Q: What does a fit to the RPA's screening (on r²SCAN's bands) give for wurtz-stannite AgCd2GaS4?
A: The inverse screening length is 1.24 Å⁻¹.

Task: estimate the r²SCAN result for In6Al7 [R-3m].
Answer: shear modulus G 11 GPa and Young's modulus (Y) 32 GPa

Task: estimate the r²SCAN result for Rh3B [Pnma].
Answer: largest site-resolved magnetic moment 0.14 Bohr magnetons, magnetization 0.11 T and absolute spin polarisation at the Fermi level 11 %

Task: estimate the r²SCAN result for perovskite ErVO3.
Answer: mean atomic volume 11.0 Å3/atom

Q: What does r²SCAN give for the (110) surface of Ag2BeSnS4 [I-42m]?
A: The γ_surf is 0.45 J m⁻².

Task: estimate the r²SCANh result for Sr23MgSn4O32 [Cmmm] (no spin).
Answer: calculated band gap 3.76 eV

Task: estimate the GGA-PBEsol result for the Nb4CoSi (100) surface [P4/mcc] (non-spin-polarized).
Answer: γ_surf 2.89 J m⁻²

Q: What does HSE06 with spin-orbit coupling where it matters, over all directions give for CaY2O4 [Fd-3m]?
A: The average electron effective mass is 0.51 m0.

Q: What does r²SCAN give for the KCd2Ge2 (100) surface [I4/mmm]?
A: The γ_surf is 0.55 J m⁻².

Task: estimate the r²SCAN result for Ni5Rh4 [I4/mmm].
Answer: heat of formation 0.03 eV atom⁻¹

Task: estimate the HSE result for Ba2LaBiO6 [P21/c].
Answer: magnetic moment per atom 0.00 μB/atom

Q: What does PET-MAD give for the Mn2Ga3 (121) surface [P4/m]?
A: The adsorption energy of intact N2 from a machine-learned potential, with geometries optimized by the same potential is -0.94 eV.